Calculated properties

When Li$_{2}$BaSe$_{2}$ (P$\bar{3}$m1, no. 164) (keeping the Li$_{2}$BaS$_{2}$ lattice) is calculated with DFT-HSE06, the calculated E$_{g}$ is 3.27 eV.
When Hg2Zn2SeTe3 (P-4m2) is calculated with Stillinger-Weber (force field) (remark: without LO-TO splitting), the highest optical phonon frequency at Γ is 299 cm^-1.
When SrCaCdI$_{6}$ (P312, no. 149) is calculated with DFT (LDA), the compression modulus is 15 GPa.
We ran DFT-PBEsol on SrCaAl$_{2}$Si$_{2}$O$_{8}$F$_{2}$ (C2, no. 5) (biaxial ε$_{∥}$ = -2.25%, (010) plane) and found that its E$_{strained}$ − E$_{unstrained}$ is 9.426 meV per atom and its avg. in-plane stress (+ = tension) is -6.262 GPa.
We ran vdW-DF3-opt2 on AlB2-type NbB2 (P6/mmm) (remark: without LO-TO splitting) and found that its highest optical phonon frequency at Γ is 793 cm^-1.
We ran DFT-PBEsol on Ti$_{3}$MoRu$_{2}$ (P4/mmm, no. 123) and found that its ρ(300 K) is 12.6 μΩ·cm.
We ran DFT-r2SCAN on Ta2Nb4C3N3 (P3m1) and found that its DOS near E$_{F}$ (about ±0.4 eV) is 0.376 states/eV per atom.
When Y2SeH4 (R-3m) is calculated with DFT-PBEsol, the calculated E$_{g}$ is 0.87 eV.
We ran SOGGA on Ba$_{2}$O$_{8}$IBr$_{3}$ (C2, no. 5) and found that its hole eff. mass (directional harmonic avg.) is 1.636 m₀.
We ran DFT-PBEsol on Ga$_{6}$NP$_{2}$As$_{3}$ (P3m1, no. 156) and found that its compression modulus is 81 GPa.
We ran rVV10 on W3MoGeSi7 (P4mm) and found that its V/N is 14.1 Å3/atom.
We ran HISS on alpha′-Ag3In (Pm-3m) (-0.5% uniaxial strain along [111]) and found that its calculated E$_{g}$ is 0.00 eV.
When ordered Ba$_{0.25}$Ca$_{0.75}$Ge$_{2}$ (R32, no. 155) is calculated with PET-MAD-S 1.6 (machine-learned potential), the Hill-averaged shear modulus G$_{H}$ is 10.50 GPa, the modulus of elasticity (Hill average) is 29.50 GPa, the elastic stiffness coefficient c$_{11}$ is 70.00 GPa, the elastic stiffness coefficient c$_{12}$ is 51.30 GPa, the elastic stiffness coefficient c$_{13}$ is 33.46 GPa and the elastic stiffness coefficient c$_{33}$ is 87.36 GPa.
When MnGaGe (Fmmm) is calculated with DFT-HSE06, the calculated E$_{g}$ is 0.00 eV.
We ran DFT-HSE06 on 2H-BaNiO3 (P63/mmc) (+3% biaxial strain in the (0001) plane) and found that its calculated minimum direct energy gap is 3.201 eV.
When RuAgZnSn (F$\bar{4}$3m, no. 216) (keeping the RuRhZnSn lattice) is calculated with DFT-PBEsol (remark: doubtful: differences from other cells or methods may come from unequal k-meshes, smearings or other settings), the lowest q = 0 optical phonon frequency ν$_{opt}$ (minus sign if imaginary) is 148.7 cm^-1.
When B1 SrO (under uniaxial strain of -0.5% in the [110] direction) is calculated with rigid-ion Morse (force field), the E$_{strained}$ − E$_{unstrained}$ is 0.117 meV per atom and the uniaxial stress (+ tensile, − compressive) is -0.440 GPa.
When Ir3RhP4S4 (R3) is calculated with DFT-r2SCAN, the ΔE$_{f}$ is -0.88 eV/atom.
We ran DFT-HSE06 on Rb$_{2}$Ag$_{2}$SeTe (P$\bar{6}$m2, no. 187) (ε$_{biax}$ = -3% in the (10$\bar{1}$0) plane, all other strains zero) and found that its lowest q = 0 optical phonon frequency ν$_{opt}$ (minus sign if imaginary) is 41.00 cm^-1.
We ran DFT-HSE06 on Cs$_{2}$SiCl$_{6}$ (Fm$\bar{3}$m, no. 225) and found that its calculated E$_{g}$ is 4.89 eV.
We ran LAK on ordered Hf$_{0.5}$Ti$_{0.5}$Si (Pmn2$_{1}$, no. 31) (remark: doubtful: it includes the strain energy of another functional's geometry) and found that its ΔE$_{f}$ is -0.73 eV/atom.
When CaLa$_{2}$Ga$_{3}$ (P4/mmm, no. 123) (under uniaxial strain of -2.4% in the [001] direction) is calculated with DFT-HSE06, the calculated E$_{g}$ is 0.00 eV.
When Mg$_{2}$Al$_{3}$GaO$_{8}$ (Cm, no. 8) is calculated with DFT-r2SCAN, the V/N is 8.7 Å3/atom.
When K$_{2}$ZnGeCl$_{6}$ (R3, no. 146) (biaxial ε$_{∥}$ = +3%, (10$\bar{1}$0) plane) is calculated with B3LYP, the calculated minimum direct energy gap is 5.260 eV, the E$_{strained}$ − E$_{unstrained}$ is 2.153 meV per atom and the avg. in-plane stress (+ = tension) is 0.325 GPa.